Formula; Symmetry; Case; Theory; Remark; Result
NiSi; Pnma; free-standing 1.11 nm thick (001) film, 16 atomic layers, both faces Si-terminated and cut 0.59 Å above the next Ni layer, with 5.9 Cl atoms/nm² adsorbed in an ordered layer on the top face; PBEsol on rescaled r²SCAN geometries; not checked against measurements; E_ads per Cl atom (vs. ½ Cl₂, negative = exothermic, ZPE excluded) -2.26 eV
interstitial O near the interface of HfO2 on Si(001); -; 0.7 Å into the Si from interface 1, the upper (001) face of Si against HfO2, bonded to 2 Hf + 1 Si at charge 0, bonded to 3 Hf at charge -2, Fermi level at the VBM of Si, against O2 molecules; r2SCAN meta-GGA; "one site in one model; includes a wider rearrangement of the stack; not converged with the cell's size; its depth differs with its charge; not checked against measurements"; defect formation energy in charge state -2 -1.76 eV
aluminum nitride; -; Be_Al–C_N complex, charge -1, spin 1/2, about C3v symmetry, nucleus: Al with 3 N at 1.89 to 1.93 Å and 1 C at 1.90 Å, 1.9 Å from the atom with the most spin, mean of 3 alike; DD-PBE0 on HSE06 geometries; -; "²⁷Al nuclear quadrupole coupling constant (NQCC) -8.88 MHz; atomic spin population (Voronoi partitioning) 0.012 electrons"
pristine (100) face of TiC; -; ordered monolayer of the amine C4H11N (R-NH2 → RNH2*, R = butyl), 3.57 molecules per nm², 1 per cell; optB88-vdW on rev-vdW-DF2 geometries; "not checked against measurements; noisy by about 0.05 eV"; work function of the unfunctionalized surface 4.70 eV
P on Si's site near the interface of SiO2 on Si(001) (model 3); -; 1.5 Å into the amorphous SiO2 from interface 2, at a site bonded to 4 O; TASK; "one site in one model; includes a wider rearrangement of the stack; not converged with the cell's size; the same calculation in HSE06 missed its lab check"; effective electron correlation energy, U_eff, of the defect in charge state 0 -0.11 eV
titanium diffusion along the coincidence-site-lattice interface between rhodium (111) and nitrogen-terminated TiN(111); -; matched at 16:13 surface cells, rotated by 13.9°, TiN strained by -0.4% and -0.4%; DFT (PBEsol); "the same calculation in r2SCAN missed its lab check; an idealized interface"; "activation energy Q for diffusion parallel to [1̄01], incl. any defect formation 2.98 eV; activation energy Q for diffusion parallel to [12̄1], incl. any defect formation 2.98 eV; activation energy difference relative to bulk diffusion, along the easiest direction -1.09 eV; activation energy in the easiest direction minus the bulk value, plus the segregation energy -2.54 eV"
GaN (wurtzite), Li content 4.17% and Ta content 4.17% of cation sites; -; stress-free, one quasi-random Ga44Li2Ta2N48 cell; r²SCAN+rVV10; -; "cell volume per cation 22.85 Å3; unit-cell c/a ratio 1.622; average internal parameter u 0.3777"
amorphous In-Ga oxide (In:Ga = 3:1); -; "O atom (bonded to 1 In and 2 Ga; 3.26 Å from the defect) at interstitial H (charge -1; as a hydroxyl; nearest metals In at 2.5 Å, In at 2.5 Å, In at 2.6 Å, In at 2.8 Å and In at 3.2 Å)"; r2SCAN meta-GGA; "such values missed their lab check; a learned potential made the glass; metals trap two of the electrons, and in HSE06 such forms are almost never as stable as charge +1; includes a lasting rearrangement of the glass"; "¹⁷O QCC (C_Q) 6.22 MHz; asymmetry parameter η of the electric field gradient tensor 0.16"
reaction Al(CH₃)₂Cl* → Al(CH₃)Cl* + CH₃* on Al/Ni-terminated NiAl(110) precovered with 1.2 iPr-dad per nm²; -; 1.64 nm² cell, iPr-dad: 1,4-diisopropyl-1,4-diazabutadiene; harmonic transition-state theory on RPBE//rev-vdW-DF2; may be too fast, as any rise to the separated fragments isn't counted; log10 γ (reaction probability per gas-phase collision with the surface, no blocking by the layer, 300 °C) -10.9
(010) slab in vacuum with 12 cation layers cleaved from bulk θ-Al₂O₃ (space group C2/m); -; indexed on a 11.8 × 2.9 × 5.6 Å cell, bare; r²SCAN+rVV10; "not checked against measurements; the k-mesh can miss a band edge"; "ionisation potential averaged over the two faces 7.29 eV; EA (average of both surfaces) 3.54 eV; theoretical electronic band gap (counting any surface states) 3.8 eV"
inward transport of nitrogen atoms at the (101̄1)-oriented ruthenium surface; -; 1.5 N atoms/nm², from its most stable site on the surface to that up to 2.15 Å deep; BEEF-vdW on rescaled rev-vdW-DF2 geometries; the same calculation in rev-vdW-DF2 missed its lab check; overall activation barrier Ea (not ZPE-corrected) 2.13 eV
amorphous indium gallium zinc oxide with an atomic ratio of In:Ga:Zn = 1:4:1; -; "O atom (bonded to 1 In and 2 Ga; 3.38 Å from the defect) at an O vacancy (charge +2; the missing O was bonded to 3 Ga; nearest metals Ga at 1.7 Å, Ga at 2.3 Å, Ga at 2.3 Å, Ga at 3.4 Å and Ga at 3.6 Å)"; r2SCAN meta-GGA; "not checked against measurements; a learned potential made the glass; without the cell's charged background, about 0.2 eV higher per unit of positive charge; with the core hole its sign may differ"; "O 1s BE shift (initial state only) vs. mean O BE of the defect-free film 0.27 eV; initial-state ΔBE(O 1s) vs. the same atom without the defect 0.21 eV"
amorphous gallium zinc oxide with an atomic Ga:Zn ratio of 1:5; -; "O atom (bonded to 1 Ga and 2 Zn; 2.86 Å from the defect) at an O vacancy holding two H (charge +2; as one H on metal and a hydroxyl; the missing O was bonded to 4 Zn; nearest metals Zn at 1.9 Å, Zn at 1.9 Å, Zn at 2.3 Å, Zn at 2.9 Å and Zn at 3.1 Å)"; r2SCAN meta-GGA; "not checked against measurements; a learned potential made the glass; without the cell's charged background, about 0.2 eV higher per unit of positive charge; with the core hole its sign may differ"; "O 1s BE shift (initial state only) vs. mean O BE of the defect-free film -0.04 eV; initial-state ΔBE(O 1s) vs. the same atom without the defect 0.21 eV"
amorphous indium gallium zinc oxide with an atomic ratio of In:Ga:Zn = 4:1:1; -; O atom (bonded to 2 In and 1 Ga at 1.94 to 2.13 Å), defect-free, quenched sample 5; HSE06 on r²SCAN geometries; "such values missed their lab check; a learned potential made the glass"; ¹⁷O QCC (C_Q) 6.09 MHz
amorphous Al2O3 on amorphous InGaZn4O7; -; "added N atom (bonded to 4 Al at 1.78 to 2.14 Å; 5.3 Å into the amorphous Al2O3 from the interface) at an O vacancy with added N (charge -1; 5.3 Å into the amorphous Al2O3 from the interface) in a stack"; r²SCAN ΔSCF on HSE06 geometries; "atoms' shifts narrowly missed their lab check; one small model of the interface"; core-level N 1s binding energy (on a scale that puts the mean O 1s line of the amorphous Al2O3 at 531 eV, calibrated to one measured line of each element) 395.47 eV
Ga_Ru in a-Ru₅₀Ti₅₀; -; mean over sites; r2SCAN meta-GGA; a learned potential made the glass; "QB(Ga) -0.54 e; V_Bader(Ga) 16.5 Å3; atomic magnetic moment of Ga 0 μB; shortest interatomic distance from Ga 2.53 Å"
Si vacancy with added 3 H near the interface of pseudomorphic Si0.75Ge0.25 on Si(001); -; 3.4 Å into the Si from interface 1; HSE06 hybrid DFT; "one site in one model; a nearby site is lower; a lower state of another sort isn't counted; not checked against measurements"; "binding energy (positive if bound) relative to 3 separate atoms of interstitial H 6.8 Å into the Si (Fermi level at the VBM of Si0.75Ge0.25) 5.71 eV; binding energy (positive if bound) relative to 3 separate atoms of interstitial H 6.8 Å into the Si (Fermi level at mid-gap of Si0.75Ge0.25) 7.08 eV"
uncovered (110) face of copper; -; "surface Cu atom (bonded to 7 Cu, and to Cl of the adsorbate; 0.1 Å above the adsorbate-free surface's top heavy atom; one of 2 alike) beside the adsorbed product of the step MoO2Cl2 → MoO2Cl* + Cl*, coverage 0.93 per nm²"; r²SCAN+rVV10; "not fully relaxed in its magnetic state; the product may have lower forms"; "length of the shortest copper–copper bond 2.48 Å; length of the longest copper–copper bond 2.57 Å; d(Cu–Cl_ads) 2.24 Å"
acid hydrolysis of the Sn–O bond in the SnO cluster model Sn(OH)-OSnOH by aqueous H₃O⁺; -; 3 further explicit waters, etchant at 1 mol/L, hydrolysis; PBE0-D3(BJ)/SMD//B3LYP-D4; "this method missed its lab check; includes the metal's uptake of water; the metal may hold too few waters; forms with a further bridge, which can be much lower, were left out"; "relative Gibbs energy of the pre-reactive complex (25 °C, separated reactants as zero) -107.7 kJ/mol; relative Gibbs energy of the post-reaction complex (25 °C, separated reactants as zero) -94.4 kJ/mol"
amorphous In-Zn oxide (In:Zn = 2:1); -; "In atom (neighbours O at 2.05, 2.22, 2.22, 2.23 and 2.60 Å; H at 1.88 Å; nearest metal In at 3.18 Å; 1.88 Å from the defect) at an O vacancy holding one H (charge +1; as H on metal; the missing O was bonded to 3 In and 1 Zn; nearest metals In at 2.1 Å, In at 2.2 Å, In at 2.5 Å, Zn at 2.7 Å and In at 3.6 Å)"; HSE06 on r²SCAN geometries; "such values missed their lab check, which had only other elements; a learned potential made the glass; includes a lasting rearrangement of the glass"; "quadrupole coupling constant C_Q of ¹¹⁵In -268 MHz; asymmetry parameter η of the electric field gradient tensor 0.38"
zircon-type hafnium silicate; -; Al_Si–Ti_Hf complex, charge +2, spin 3/2, about C1 symmetry, nucleus: O with 1 Al at 1.81 Å and 2 Hf at 2.20 to 2.37 Å, with the most spin; r²SCAN on HSE06 geometries; in a test radical the isotropic part was over 25% off the all-electron value; "a_iso(¹⁷O) -27.9 MHz; uniaxial hyperfine constant b of the oxygen-17 nucleus (A∥ = a + 2b) -35.5 MHz"
Ge-O bond scission by aqueous HF₂⁻ in GeF₃-OSi(OH)₃ (a model cluster for Ge silicate); -; 3 further explicit waters, etchant at 1 mol/L, associative path; LC-ωPBE-D3(BJ)/SMD//B3LYP-D4; "this method missed its lab check; the change with temperature is unreliable"; log10 of the reaction rate per bond in 1/s from the Eyring equation at 80 °C with 1 M etchant 7.5
SiO₂ on 4H-SiC(0001) and (000-1); -; "Si atom (bonded to 3 C at 1.87 to 1.90 Å and 1 S at 2.27 Å; bonded to the added S; 0.8 Å into the 4H-SiC from the interface at the Si face (0001) of 4H-SiC) at a Si dangling bond (backed by three C) with added SH (charge 0; 0.8 Å into the amorphous SiO2 from the interface at the Si face (0001) of 4H-SiC) in a stack"; PBEsol ΔSCF on HSE06 geometries; "atoms' shifts narrowly missed their lab check; one small model of the interface; the frozen core made Si's shifts 12% too large in test molecules"; "Si 2p chemical shift relative to the same atom in the absence of the defect 0.91 eV; Si 2p ΔBE, initial-state part (with defect minus without, same atom) 1.09 eV; screening part of the defect-induced Si 2p core-level shift (same atom, with vs. without the defect) -0.18 eV"
CoSi2; Fm-3m; Zn migration by the vacancy mechanism, on Si's site, paired with a vacancy of Si, rich limits set by the pure elements or spontaneous vacancies, ignoring other compounds; optB86b-vdW on r²SCAN geometries; "the same calculation in r2SCAN missed its lab check; a structure wasn't relaxed in its final electronic state; an upper bound; diffusion in real samples may be far faster"; "activation energy of diffusion with equilibrium vacancies, Co-rich 2.80 eV; activation energy of diffusion with equilibrium vacancies, Si-rich 3.47 eV"
Mo(110)/w-Al₀.₆₇Sc₀.₃₃N(0001)/Mo(110) capacitor in short circuit; -; 8 cation planes thick, ordered alloy with zigzag chains of the rarer cation, bcc Mo strained to fit the film, abrupt single-domain model, with 1/3 H added for each outermost cation at its top interface, polarized toward the top interface; r²SCAN+rVV10; "not checked against measurements; includes any change in the interface's reconstruction"; interface hydrogenation energy with respect to the stoichiometric interface and H₂ at 0 K, with no corrections applied -0.60 eV per H added
rutile tin dioxide; P4₂/mnm, tetragonal; Al_Sn–In_Sn complex, charge -1, spin 1/2, about Cs symmetry, nucleus: O with 1 Al at 1.95 Å and 2 Sn at 2.05 to 2.06 Å, 2.68 Å from the atom with the most spin, mean of 2 alike; HSE06 hybrid DFT; -; Np↑ − Np↓ in the atom's PAW sphere 0.024 electrons
amorphous HfO2 with 6.7 OH per nm²; -; "O atom (in C6H17HfN2O; bonded to H and Hf; donating an H bond to O) of the adsorbed product of the step O-Hf(NEtMe)3* + H2O → O-Hf(NEtMe)2(OH)* + HNEtMe (earlier: Hf(NEtMe)4 binds at O-H and loses NEtMe as HNEtMe), coverage 0.84 per nm²"; HSE06 ΔSCF on r²SCAN+rVV10 geometries; "its lab check passed, but had no case like this; one small patch, and a learned potential made the glass; the product may have lower forms"; "EB(O 1s) (adsorbate-free surface E_vac = 0, calibrated to one experimental line) 535.17 eV; ΔEB(O 1s) relative to the substrate line 0.82 eV"
bare monoclinic WO₃(001) substrate; -; ordered monolayer of the carboxylic acid C7HF5O2 (R-COOH → RCOO* + H*, R = pentafluorophenyl, H* on a surface anion), 3.69 molecules per nm², 2 per cell; rev-vdW-DF2; "not checked against measurements; protons moved, so the layer isn't quite the equation's product"; "monolayer formation energy per molecule from the uncoated substrate and the vapor (negative values favorable) -1.44 eV; energy change per unit area on reaction of the gas with the uncoated surface (negative if energy is released) -5.3 eV/nm²"
Al(CH3CH(CH2)CH3)2I adsorbed on Al/Cu-terminated θ-CuAl2(101); -; -; optB88-vdW//rev-vdW-DF2; "the same calculation in rev-vdW-DF2 missed its lab check; some starts fell apart, so it may be short-lived"; "adsorbate binding energy (negative = attractive) -1.60 eV; ΔE_form (ref. Al(s), CH₄(g), HI(g), H₂(g)) 2.29 eV"
amorphous In-Zn oxide (In:Zn = 5:1); -; O atom (bonded to 4 In at 2.10 to 2.29 Å), defect-free, quenched sample 6; HSE06 on r²SCAN geometries; "such values missed their lab check; a learned potential made the glass"; ¹⁷O QCC (C_Q) 1.99 MHz
Si dangling bond backed by two Si and one Ge near the interface of the HfO₂/SiO₂ stack on Si₀.₇₅Ge₀.₂₅(001) strained to Si; -; 0.4 Å into the Si0.75Ge0.25 from interface 1, the upper (001) face of Si0.75Ge0.25 against SiO2, total charge 0, reaction: Si• + HCl → Si-Cl + H; r²SCAN + transition-state theory with a kT/h prefactor; "one path at one site in one model; the released atom ends up bonded, not free; an end point may not be fully relaxed; not checked against measurements"; "base-10 logarithm of the zero-point-corrected forward rate in s⁻¹ at 125 °C -1.5; base-10 logarithm of the zero-point-corrected forward rate in s⁻¹ at 400 °C 4.6"
amorphous indium gallium zinc oxide with an atomic ratio of In:Ga:Zn = 1:3:2; -; O atom (bonded to 2 Ga and 1 Zn at 1.85 to 1.96 Å), defect-free, quenched sample 6; r2SCAN meta-GGA; "such values missed their lab check; a learned potential made the glass; the sign means little, as η is near 1"; "¹⁷O QCC (C_Q) -4.38 MHz; asymmetry parameter η of the electric field gradient tensor 0.99"